Computed values

Hf on Al's site in AlSb (F-43m) (charge +1, no free-carrier scattering) was studied in PBEsol (partly with r2SCAN force constants) + T-matrix and Boltzmann transport (remark: the same calculation in r2SCAN missed its lab check on dopants that give free carriers; the defect's scattering is probably a little low), where its defect concentration at which κ_latt(300 K) is 10% below its defect-free value equals 1.8e+18 cm⁻³ and its defect concentration at which κ_latt(300 K) is 50% below its defect-free value equals 4.3e+19 cm⁻³. gaseous PtF2 (name: platinum difluoride) was studied in binary-encounter-Bethe (BEB) theory on G0W0 levels//ωB97X-D3(BJ) (remark: not checked against measurements), where its total ionisation cross section σ_ion for 12 eV electrons equals 0.0454 Å², its total ionisation cross section σ_ion for 15 eV electrons equals 0.626 Å², its total ionisation cross section σ_ion for 20 eV electrons equals 2.14 Å², its total ionisation cross section σ_ion for 30 eV electrons equals 4.59 Å², its total ionisation cross section σ_ion for 50 eV electrons equals 6.88 Å² and its total ionisation cross section σ_ion for 70 eV electrons equals 7.68 Å².